First-principles data

According to rev-vdW-DF2, SiMe3(NMe2) adsorbed on Ir(111), with a quarter layer of O in fcc hollows (2×2) (molecular adsorbate, areal density 0.98 nm⁻²) (remark: not checked against measurements; at best metastable, as a reacted form is lower in r2SCAN+rVV10) has an adsorption energy, negative when adsorption is favourable of -1.17 eV.
At the r2SCAN level, an O atom (bonded to 1 In, 1 Ga and 2 Zn; 3.96 Å from the defect) at interstitial H (charge +1; as a hydroxyl; nearest metals Ga at 2.5 Å, Zn at 2.5 Å, In at 3.0 Å, Ga at 3.4 Å and In at 3.4 Å) in amorphous In-Ga-Zn-O (In:Ga:Zn = 1:4:1) (remark: such values missed their lab check; a learned potential made the glass) shows a NQCC C_Q for ¹⁷O of -1.39 MHz and an EFG asymmetry parameter η of 0.66.
According to r2SCAN, an O atom (bonded to 3 In and 1 Zn; 3.06 Å from the defect) at interstitial H (charge -1; as H on metal; nearest metals In at 1.8 Å, Ga at 1.9 Å, In at 2.8 Å, In at 3.0 Å and In at 3.2 Å) in amorphous In-Ga-Zn oxide (In:Ga:Zn = 3:1:1) (remark: such values missed their lab check; a learned potential made the glass; usually not the lowest form at this charge) has a NQCC C_Q for ¹⁷O of -2.18 MHz and an EFG asymmetry parameter η of 0.73.
At the HSE06 level, Cu_Ga in free-standing monolayer GaS (remark: a lower bound, as the guest's own compounds aren't counted; not checked against measurements) shows an energy of formation when neutral, gallium-rich, taking copper from its fcc crystal of 1.84 eV and an energy of formation when neutral, sulfur-rich, taking copper from its fcc crystal of 0.29 eV.
According to r²SCAN on r²SCAN+rVV10 geometries, a Si atom (bonded to O and 3 C) of intact adsorbed SiMe3(OMe) on pristine NiAl (110) facet (adsorbate coverage of 1.08 per nm²) (remark: the hole is probably overscreened in this small cell) has a final-state Bader charge of Si, including the core-hole charge of 2.15 e and an extra electrons in the adsorbate's Bader volumes with the core hole relative to the ground state (overestimate of charge transfer) of 0.36.
According to r²SCAN+rVV10 + transition-state theory with a kT/h prefactor, oxygen vacancy near the a-SiO2/a-InGaZnO4 interface (model 2) (6.4 Å into the amorphous InGaZnO4 from interface 2, total charge 0, reaction: the O vacancy + H2 → 2 H on its cations) (remark: one path at one site in one model; not checked against measurements) has a log10 of the ZPE-corrected reverse rate constant in s⁻¹ at 125 °C of -0.8 and a log10 of the ZPE-corrected reverse rate constant in s⁻¹ at 400 °C of 5.0.
At the ωB97M-V//ωB97X-D3(BJ) level, elimination of a neutral H atom from the gas-phase HOCH2CH2OH⁺ cation, with rearrangement of the resulting HOCH2CH2O⁺ (parent molecule: ethylene glycol) (remark: not checked against measurements) shows a fragmentation energy at 0 K of 1.32 eV.
At the scalar-relativistic r²SCAN level, an isolated pair of neutral Li and Na atoms (lowest electronic state found, spin-unrestricted) shows a number of excess majority-spin electrons at a distance of 1.2 Å of 0.00, a number of excess majority-spin electrons at a distance of 1.3 Å of 0.00, a number of excess majority-spin electrons at a distance of 1.4 Å of 0.00, a number of excess majority-spin electrons at a distance of 1.5 Å of 0.00, a number of excess majority-spin electrons at a distance of 1.6 Å of 0.00 and a number of excess majority-spin electrons at a distance of 1.8 Å of 0.00.
According to PBEsol (partly with r²SCAN force constants) + T-matrix and Boltzmann transport, W at the C position (WC) in 4H-SiC (4H, 1×10²⁰ cm⁻³ of neutral W_C(h), relaxed off-center, W_i–V_C-like) (remark: the same calculation in r2SCAN missed its lab check; from a small supercell, whose images affect the defect strongly) has an average defect scattering rate of 2 THz phonons from the force-constant difference alone of 0.40 ns⁻¹, an average defect scattering rate of 3 THz phonons from the force-constant difference alone of 2.1 ns⁻¹, an average defect scattering rate of 4 THz phonons from the force-constant difference alone of 7.7 ns⁻¹, an average defect scattering rate of 6 THz phonons from the force-constant difference alone of 90 ns⁻¹, an average defect scattering rate of 8 THz phonons from the force-constant difference alone of 190 ns⁻¹ and an average defect scattering rate of 12 THz phonons from the force-constant difference alone of 170 ns⁻¹.
According to rev-vdW-DF2, surface decomposition of CH2C(CH2)N* to CH2C(CH)N* + H* on the Al termination of θ-CuAl2(001) (remark: not checked against measurements; the surface itself rearranges) has a surface reaction energy ΔE, each adsorbate in its own cell of 1.10 eV.
At the HSE06 level, oxygen vacancy with 2 incorporated fluorine atoms near the interface of amorphous HfO2 on amorphous InGaZn4O7 (at a depth of 0.2 Å in amorphous HfO2 from interface 1) (remark: one site in one model; shallow levels aren't counted) shows an only stable charge state within the gap of amorphous InGaZn4O7 of 0.00 e.
At the r²SCAN-D4//ωB97X-D3(BJ) level, the gas-phase dissociative electron attachment e⁻ + HfH(vinyl)3 → HfH(vinyl)2 + C2H3⁻ (remark: not checked against measurements) shows a thermochemical onset at 0 K of 3.09 eV.
At the CCSD(T)//ωB97X-D3(BJ) level, the gas-phase dissociation GaH2(OEt) → GaH(OEt) + H (remark: not checked against measurements) shows a D_0 of 3.41 eV.
According to LC-ωPBE-D3(BJ)/SMD//B3LYP-D4, Si–O bond cleavage in the silicon oxynitride cluster model Si(NH2)2(OH)-OSiH3 by H3PO4 in aqueous solution (3 additional explicit waters, etchant concentration 1 mol/L, associative mechanism, alternative to the lowest-energy path located) (remark: this method missed its lab check) has a Δ‡G at 25 °C (greatest increase from the reactants or any preceding local minimum) of 84.4 kJ mol⁻¹.
At the B3LYP-D4/C-PCM with no outer waters level, the aqueous [Cu(NO3)(H2O)5]⁺ ion (octahedral, doublet, ligand bound by 1 O; ligand, in any protonation state: nitrate) shows a length of the copper–oxygen bond to the ligand of 2.038 Å, a length of the shortest Cu–OH₂ bond of 2.000 Å and a longest Cu–OH2 bond length of 2.323 Å.
At the r²SCAN+rVV10 level, a free-standing ZrO2 slab (parent phase: polar orthorhombic Pca21, orientation: (101), cation layers: 8) (polar along c, each face carrying 3 H2O per 37 Å² cell, with 1 H⁺ fewer on the positive face and 1 more on the negative face) (remark: not checked against measurements) shows a (d_7,8 − d_bulk)/d_bulk for cation planes numbered from the +P face of -1.7 %.